{"compound": "amorphous In-Ga oxide (In:Ga = 1:5)", "system": "Ga atom (bonded to 4 O; to 5 O without the defect; 2.72 Å from the defect) at interstitial H (charge +1; as a hydroxyl; nearest metals Ga at 2.3 Å, Ga at 2.5 Å, Ga at 2.6 Å, Ga at 2.7 Å and Ga at 2.9 Å)", "method": "r2SCAN", "remark": "such values missed their lab check; a learned potential made the glass; the sign means little, as η is near 1", "nuclear quadrupole coupling constant C_Q of ⁷¹Ga [MHz]": 21.2, "asymmetry ηQ of the quadrupole coupling tensor": 0.94}
{"compound": "amorphous Ga2O3", "system": "Ga atom (bonded to 4 O; 3.72 Å from the defect) at interstitial H (charge -1; as a hydroxyl; nearest metals Ga at 2.4 Å, Ga at 2.4 Å, Ga at 2.9 Å, Ga at 3.3 Å and Ga at 3.4 Å)", "method": "LAK on r²SCAN geometries", "remark": "such values missed their lab check; a learned potential made the glass; metals trap two of the electrons; includes a lasting rearrangement of the glass", "nuclear quadrupole coupling constant C_Q of ⁷¹Ga [MHz]": 26.6}
{"compound": "amorphous In-Ga-O with In:Ga = 1:1", "system": "Ga atom (bonded to 4 O; to 5 O without the defect; 2.47 Å from the defect) at an O vacancy holding one H (charge -1; as H on metal; the missing O was bonded to 2 In and 2 Ga; nearest metals Ga at 2.3 Å, In at 2.3 Å, Ga at 2.5 Å, In at 2.7 Å and Ga at 2.8 Å)", "method": "HSE06 on r²SCAN geometries", "remark": "such values missed their lab check; a learned potential made the glass; it may ionize in a larger cell; metals trap two of the electrons, and in HSE06 such forms are almost never as stable as charge +1", "nuclear quadrupole coupling constant C_Q of ⁷¹Ga [MHz]": 35.8}
{"compound": "amorphous Ga-Zn-O with Ga:Zn = 5:1", "system": "Ga atom (bonded to 4 O at 1.81 to 1.90 Å), quenched sample no. 8, free of defects", "method": "LAK on r²SCAN geometries", "remark": "such values missed their lab check; a learned potential made the glass", "nuclear quadrupole coupling constant C_Q of ⁷¹Ga [MHz]": -17.8}